{"compound": "LaTm3S6", "space_group": "P21/m", "method": "r²SCAN", "ΔHf [eV per atom]": -2.46}
{"compound": "tetragonal PdAuZn2", "space_group": "I4/mmm, tetragonal", "method": "GGA-PBE", "ΔHf [eV per atom]": -0.38}
{"compound": "orthorhombic CsBaIr", "space_group": "Pnma, orthorhombic", "method": "GGA-PBE", "ΔHf [eV per atom]": 0.25}
{"compound": "trigonal Cs2SnSb2S6", "space_group": "P-3, trigonal", "method": "r2SCAN+rVV10", "ΔHf [eV per atom]": -0.81}
{"compound": "hexagonal Li2NbO2F", "space_group": "P6_3/mmc, hexagonal", "method": "GGA-PBEsol", "ΔHf [eV per atom]": -2.64}
{"compound": "PNH2I2", "space_group": "Cm", "method": "rev-vdW-DF2", "ΔHf [eV per atom]": -0.16}
{"compound": "monoclinic Fe2GeO4F", "space_group": "C2/c, monoclinic", "method": "r2SCAN+U", "ΔHf [eV per atom]": -1.85}
{"compound": "cubic Ba2ScVO6", "space_group": "Fm-3m, cubic", "method": "r2SCAN+rVV10", "ΔHf [eV per atom]": -3.31}
{"compound": "LiNi2P2", "space_group": "I4/mmm", "method": "r²SCAN", "ΔHf [eV per atom]": -0.65}
{"compound": "cubic LiMnIrSb", "space_group": "F-43m, cubic", "method": "r²SCAN", "ΔHf [eV per atom]": -0.45}
{"compound": "monoclinic MnO(OH)2", "space_group": "C2/m, monoclinic", "method": "r2SCAN+U", "ΔHf [eV per atom]": -1.40}
{"compound": "orthorhombic CsGaTeS", "space_group": "Immm, orthorhombic", "method": "r²SCAN", "ΔHf [eV per atom]": -1.05}
{"compound": "hexagonal LaI3", "space_group": "P-62m, hexagonal", "method": "GGA-PBEsol", "ΔHf [eV per atom]": -1.53, "lab value": "LaI3 (α): formation enthalpy -167.4 kcal/mol (298 K)"}
{"compound": "tetragonal Mn4CoB2P", "space_group": "I4/mcm, tetragonal", "method": "r²SCAN", "ΔHf [eV per atom]": -0.47}
{"compound": "monoclinic RbCuCl2", "space_group": "C2/c, monoclinic", "method": "r2SCAN+rVV10", "ΔHf [eV per atom]": -1.46}
{"compound": "La2YbO4I", "space_group": "P4/mmm", "method": "r²SCAN", "ΔHf [eV per atom]": -3.28}
{"compound": "4Hb-TaS2", "method": "r2SCAN+rVV10", "ΔHf [eV per atom]": -1.20, "lab value": "TaS2 (hexagonal): formation enthalpy -354 kJ/mol (298 K)"}
{"compound": "monoclinic V7Ni2Sb8", "space_group": "Cm, monoclinic", "method": "r²SCAN", "ΔHf [eV per atom]": -0.20}
{"compound": "tetragonal Li2GaBO4", "space_group": "I-4, tetragonal", "method": "r²SCAN", "ΔHf [eV per atom]": -2.36}
{"compound": "rhombohedral LiMo2S4F", "space_group": "R-3m, rhombohedral", "method": "r²SCAN", "ΔHf [eV per atom]": -1.50}
{"compound": "rhombohedral CO2", "space_group": "R-3c, rhombohedral", "method": "r²SCAN", "ΔHf [eV per atom]": -0.67}
{"compound": "SrI2", "space_group": "C2/m", "method": "r2SCAN+rVV10", "ΔHf [eV per atom]": -1.90, "lab value": "SrI2 (Pbca): formation enthalpy -135.5 kcal/mol, or -1.959 eV/atom (298 K)"}
{"compound": "CoAlBO4", "space_group": "I-4", "method": "r2SCAN+U", "ΔHf [eV per atom]": -2.53}
{"compound": "tetragonal Na2RaSb2", "space_group": "I4/mmm, tetragonal", "method": "r2SCAN+rVV10", "ΔHf [eV per atom]": -0.77}
{"compound": "monoclinic Li2Ti3O6", "space_group": "C2/m, monoclinic", "method": "r²SCAN", "ΔHf [eV per atom]": -2.96}
{"compound": "tetragonal Cu2HgSiS4", "space_group": "I-42m, tetragonal", "method": "HSEsol", "ΔHf [eV per atom]": -0.56}
{"compound": "La2NCl3", "space_group": "Ibam", "method": "r²SCAN", "ΔHf [eV per atom]": -2.55}
{"compound": "orthorhombic SrLaCl3", "space_group": "Cmmm, orthorhombic", "method": "r²SCAN", "ΔHf [eV per atom]": -2.24}
{"compound": "CuScTe2", "space_group": "P3m1", "method": "r²SCAN", "ΔHf [eV per atom]": -0.90}
{"compound": "orthorhombic NaLiTe", "space_group": "Pnma, orthorhombic", "method": "HSEsol", "ΔHf [eV per atom]": -1.13}
{"compound": "Hf3Rh2IrBi3", "space_group": "P3m1", "method": "GGA-PBE", "ΔHf [eV per atom]": -0.61}
{"compound": "Y2AlGe2", "space_group": "P4/mbm", "method": "r²SCAN", "ΔHf [eV per atom]": -0.80}